Computed values

orthorhombic lutetium monosilicide (LuSi) (Cmcm) (off-stoichiometric, +0.2 at.% Si) was studied in r2SCAN + dilute-defect thermodynamics (remark: this method missed its lab check on diffusion in compounds), where its effective activation energy of Lu vacancy diffusion along the c axis at 300 °C (formation + migration) equals 2.95 eV, its effective activation energy of Si vacancy diffusion along the c axis at 300 °C (formation + migration) equals 4.42 eV, its effective activation energy for diffusion along c via the Lu antisite-vacancy pair at 300 °C (formation + migration) equals 11.82 eV, its total effective activation energy along c for diffusion by vacancy pairs (divacancies) at 300 °C, formation plus migration equals 4.86 eV, its Ea,eff for Lu_i-mediated diffusion along [001] at 300 °C (formation + migration) equals 9.41 eV and its Ea,eff for Si_i-mediated diffusion along [001] at 300 °C (formation + migration) equals 3.03 eV.